crystal & space group & system & functional & remark & initial-state Hf 4f binding-energy shift from the perfect crystal (one atom 2.5 Å from the defect's centre) [eV] & initial-state Hf 4f binding-energy shift from the perfect crystal (one atom 2.8 Å from the defect's centre, the lower in value of 2 sorts there) [eV] & initial-state Hf 4f binding-energy shift from the perfect crystal (one atom 2.8 Å from the defect's centre, the higher in value of 2 sorts there) [eV] & initial-state Hf 4f binding-energy shift from the perfect crystal (one atom 2.9 Å from the defect's centre, the lower in value of 2 sorts there) [eV] & initial-state Hf 4f binding-energy shift from the perfect crystal (one atom 2.9 Å from the defect's centre, the higher in value of 2 sorts there) [eV] & initial-state Hf 4f binding-energy shift from the perfect crystal (one atom 3.3 Å from the defect's centre) [eV] \\
\hline
monoclinic HfO2 & P21/c & W at an interstitial site, q = +2 & r2SCAN & such values missed their lab check, which had only other elements; the frozen core may make Hf's shifts 10 to 20% too large & -0.28 & -0.01 & 0.32 & 0.21 & 0.29 & 0.39 \\